Calculated properties

Ba2TmInSe5 in Cmc21, (100) surface, ending in half a plane of Ba2TmInSe5 over Ba2TmInSe5, from the bulk band edges by r2SCAN+rVV10 (remark: 4f levels left out) -> electron affinity 3.40 eV
cesium aluminum telluride (Cs3AlTe3) in P21/c, #14, (010) facet, terminated by Cs over Te, from the bulk band edges by HSE06 hybrid DFT -> electron affinity 1.30 eV
La4Ge3S12 in R3c, (11-20) surface, ending in S (out of LaS2) over LaS (out of LaS2) and GeS, from the bulk band edges by r2SCAN meta-GGA -> electron affinity 4.07 eV
pavonite (AgBi3S5), (11-1) facet, terminated by S over BiS, from the bulk band edges by r2SCAN meta-GGA -> electron affinity 4.17 eV
InGeTe3 in P-31m, #162, (10-11) facet, terminated by Te over In, from the bulk band edges by HSE06 hybrid DFT -> electron affinity 4.56 eV
La(H2PO2)3·H2O in P-1, #2, (1-10) facet, terminated by H over H2O, PO, 2 H, O, PO, H, LaP and 2 O, from the bulk band edges by HSE06 hybrid DFT -> electron affinity 0.95 eV
strontium calcium titanium oxide (SrCaTi2O6) in Pmc21, #26, (100) facet, terminated by O over Ti, from the bulk band edges by r2SCAN meta-GGA -> electron affinity 4.05 eV
thallium hafnium selenide (Tl2HfSe3) in P21/m, #11, (001) facet, terminated by half a layer of Tl over Se, from the bulk band edges by r2SCAN+rVV10 -> electron affinity 3.21 eV